First-principles data

formula	space group	system	method	result
V3Ti2Li3O10	P-1	-	r2SCAN+U	shear modulus G 56 GPa; modulus of elasticity in tension 142 GPa
CoTlF5	C2/c	-	hybrid DFT (HSE06)	computed band gap Eg 1.74 eV
Ir2Ba3O9	R-3m	-	DFT (r2SCAN)	largest local moment 0.92 μB; net magnetization 0.00 T; energy of the lowest non-ferromagnetic order relative to the ferromagnetic state -139 meV per magnetic atom
ZnNi4La2Si3	P-4m2	-	DFT (r2SCAN)	mass per unit volume 6.75 g/cm3; formation energy ΔEcp relative to the most competing phases 6 meV/atom; E_coh per atom 4.88 eV per atom; total DOS at the Fermi energy 0.55 per eV per atom
Ni2SbTe	P-6m2	temperature: 300	Boltzmann equation in r2SCAN	average phonon broadening relative to mode frequency at 300 K from the BTE with the r2SCAN functional 2.63 %; fractional contribution of intermode tunnelling to κph at T = 300 K from the phonon Boltzmann equation in r2SCAN 3.86 %
Ni2Y6Li	Immm	(011) surface plane	DFT (r2SCAN)	surface energy γ 1.00 J/m²
Cd2MgO3	Cmc21	-	Boltzmann equation in r2SCAN	fractional contribution of intermode tunnelling to κph at T = 300 K from the phonon Boltzmann equation in r2SCAN 1.74 %; κph anisotropy ratio (max/min, 300 K, r2SCAN-BTE) 1.67; r2SCAN BTE phonon thermal conductivity κph in the direction of poorest heat conduction at 300 K 6.72 W m⁻¹ K⁻¹; average phonon broadening relative to mode frequency at 300 K from the BTE with the r2SCAN functional 1.30 %; average lattice thermal conductivity at 300 K (r2SCAN) 8.79 W m⁻¹ K⁻¹
SnCoF6	R-3	-	DFT (r2SCAN)	shear modulus G 27 GPa; modulus of elasticity in tension 59 GPa
Bi4Sc5Te	I4/m	-	r2SCAN+rVV10	volume per atom 26.4 Å³/atom
Rh5VSc2B2	P4/mbm	-	DFT (r2SCAN)	bulk modulus B 212 GPa
Hg3SeS2	Fdd2	-	hybrid DFT (HSE06)	computed minimum direct band gap 0.18 eV
FeInB2O6	R-3	-	r2SCAN+U	mass per unit volume 4.91 g/cm3; formation energy ΔEcp relative to the most competing phases 3 meV/atom
IST	Immm	-	DFT (r2SCAN)	mass per unit volume 6.80 g/cm3; formation energy ΔEcp relative to the most competing phases 86 meV/atom; total DOS at the Fermi energy 0.28 per eV per atom
BiAgO2	P21/m	-	DFT (r2SCAN)	clamped-ion permittivity ε∞ computed with the r2SCAN functional 5.92
PuIn5	Cmmm	-	DFT (r2SCAN)	shear modulus G 17 GPa; modulus of elasticity in tension 46 GPa
MoFeLaCaO6	P21	-	r2SCAN+U	ΔEf -2.73 eV per atom